Calculated properties

SbO2(OH) (Fdd2); HSE06 hybrid DFT; calculated least direct gap: 3.16 eV
Cr₃Ba₄O₁₀ (I4/mmm, #139); r2SCAN meta-GGA (remark: the magnetic order is undecided); largest atomic moment: 1.66 μB; magnetisation: 0.00 T